Computed values

Task: estimate the HSE06 result for orthorhombic Sc3GeTe2 (Immm).
Answer: bulk modulus B 71 GPa

Task: estimate the PET-OMAD-S (machine-learned potential) result for monoclinic Nb2Se3 (P2_1/m).
Answer: bulk modulus B 83 GPa

Task: estimate the PBEsol result for RbAlO2 (I-42d).
Answer: bulk modulus B 73 GPa

Q: What does PBEsol give for monoclinic Cu2CdSiO3Se (Cm)?
A: The bulk modulus B is 107 GPa.